We ran DFT-r2SCAN on Ba2HfTiO6 (Fm-3m) and found that its V/N is 13.6 Å³/atom.
We ran DFT-r2SCAN on LaPtGa2 (Cmcm) and found that its magnetic moment is 0.00 μ_B/atom.
We ran DFT-r2SCAN on interstitial O in Co14Al (P42/mnm) (remark: with a doubt in its output) and found that its E_bind (single O interstitial) is 0.50 eV.
We ran r2SCAN+rVV10 on CdInSbTe (R3m) and found that its V/N is 34.7 Å³/atom.
When the (110) face of PtSnSe (P213) is calculated with r2SCAN+rVV10, the specific surface energy is 1.31 J/m2.
When TiNbSbO6 (P-1) is calculated with DFT-HSE06, the calculated band gap E_g is 3.45 eV.
We ran DFT-r2SCAN on Mn3FeGe2 (Ibam) and found that its largest site-resolved magnetic moment is 3.72 Bohr magnetons, its volume magnetization μ_0M is 0.00 T, its absolute spin polarisation at the Fermi level is 0.00 % and its energy of the lowest non-ferromagnetic order relative to the ferromagnetic state is -18 meV per magnetic atom.
When CaMg2N2 (P-3m1) (gap: HSE06, wavelength: 589, thickness: 500) is calculated with an independent-particle absorption spectrum (r2SCAN, shifted to HSE06's gap), the calculated absorption onset offset E_onset − E_g is 0.05 eV, the index of refraction at 589 nm is 2.31 and the birefringence at 589 nm is 0.098.